DFT results

## ordered KCd<sub>0.5</sub>Hg<sub>0.5</sub>Cl<sub>3</sub> (#123)
WC results
theoretical E<sub>g</sub>: 0.00 eV

## CsZnF<sub>3</sub> (#221)
LDA+U results
average electron effective mass: 0.39 m₀